Computed values

the RbBeI3 (001) surface (C2/m, monoclinic) (slab thickness = 18.0 Å) was studied in hybrid DFT (HSE06), where its mean distance to the nearest neighbour equals 2.665 Å, its distance between the film's outermost nuclei equals 15.37 Å and its shortest distance between two atoms equals 2.358 Å.

Within hybrid DFT (HSE06), the LaAuS2 (10-10) surface (R-3m, rhombohedral) (slab thickness = 7.7 Å) is found to have a mean distance to the nearest neighbour of 2.441 Å and a distance between the film's outermost nuclei of 7.097 Å.

An atomically thin sheet of AgGaP2Se6 (P-31c, trigonal) (1-layer slab) was studied in HSE06+D3, where its mean distance to the nearest neighbour equals 2.303 Å, its height between the outermost atoms equals 3.427 Å and its lattice constant a equals 6.377 Å.

Within DFT (PBEsol), the Fe5As (010) surface (Cmmm, orthorhombic) (slab thickness = 11.8 Å) is found to have a mean distance to the nearest neighbour of 2.426 Å, a distance between the film's outermost nuclei of 10.04 Å and a shortest distance between two atoms of 2.411 Å.

the InAu2Sb (100) surface (Pmmn, orthorhombic) (slab thickness = 4.4 Å) was studied in DFT (PBEsol), where its mean distance to the nearest neighbour equals 2.759 Å, its distance between the film's outermost nuclei equals 3.822 Å and its shortest distance between two atoms equals 2.754 Å.

Within DFT (r2SCAN), the Mg2Hf2Pt3 (10-11) surface (R-3m, rhombohedral) (slab thickness = 3.9 Å) is found to have a mean distance to the nearest neighbour of 2.531 Å, a distance between the film's outermost nuclei of 2.645 Å and a shortest distance between two atoms of 2.475 Å.

The (010) surface of Sn2Ge3Te5 (Cm) (8.5 Å film) was studied in DFT (PBEsol), where its mean distance to the nearest neighbour equals 2.818 Å, its distance between the film's outermost nuclei equals 6.678 Å and its shortest distance between two atoms equals 2.767 Å.

The (100) surface of CoPt2Cu4 (Immm) (6.7 Å film) was studied in DFT (r2SCAN), where its mean distance to the nearest neighbour equals 2.510 Å, its distance between the film's outermost nuclei equals 5.218 Å and its shortest distance between two atoms equals 2.444 Å.

Within DFT (r2SCAN), the Ta3VW2 (110) surface (P4/mmm, tetragonal) (slab thickness = 6.8 Å) is found to have a mean distance to the nearest neighbour of 2.723 Å, a distance between the film's outermost nuclei of 4.482 Å and a shortest distance between two atoms of 2.667 Å.

The (10-11) surface of RhCo4 (R-3m) (4.4 Å film) was studied in DFT (r2SCAN), where its mean distance to the nearest neighbour equals 2.399 Å, its distance between the film's outermost nuclei equals 3.593 Å and its shortest distance between two atoms equals 2.347 Å.

Within DFT (r2SCAN), the (110) surface of CaMgYZn (P4mm) (7.6 Å film) is found to have a mean distance to the nearest neighbour of 3.083 Å, a distance between the film's outermost nuclei of 5.505 Å and a shortest distance between two atoms of 2.926 Å.

the Mn2Fe2Co3 (100) surface (Imm2, orthorhombic) (slab thickness = 3.6 Å) was studied in DFT (PBEsol) (remark: doubtful), where its mean distance to the nearest neighbour equals 2.345 Å, its distance between the film's outermost nuclei equals 2.766 Å and its shortest distance between two atoms equals 2.222 Å.

Within DFT (r2SCAN), the (110) surface of VNi2Ga (P4/mmm) (3.7 Å film) is found to have a mean distance to the nearest neighbour of 2.407 Å, a distance between the film's outermost nuclei of 2.508 Å and a shortest distance between two atoms of 2.348 Å.

Within DFT (r2SCAN), the (100) surface of Co2NiAl5 (I4mm) (7.9 Å film) is found to have a mean distance to the nearest neighbour of 2.432 Å, a distance between the film's outermost nuclei of 6.408 Å and a shortest distance between two atoms of 2.330 Å.

Within DFT (r2SCAN), the YPt2Cu2 (100) surface (I4/mmm, tetragonal) (slab thickness = 7.5 Å) is found to have a mean distance to the nearest neighbour of 2.553 Å, a distance between the film's outermost nuclei of 5.846 Å and a shortest distance between two atoms of 2.477 Å.

Within DFT (r2SCAN), the InScN2 (010) surface (Pmc2_1, orthorhombic) (slab thickness = 6.1 Å) is found to have a mean distance to the nearest neighbour of 2.053 Å, a distance between the film's outermost nuclei of 3.954 Å and a shortest distance between two atoms of 2.036 Å.